zirconium volume diffusion in crystalline fcc rhodium / RPBE (remark: the same calculation in r2SCAN missed its lab check) / relative energy of substitutional Zr, referenced to the most stable Zr state there: 0.00 eV / energy of the Zr–vacancy complex on Rh sites above the most stable Zr configuration there: 1.56 eV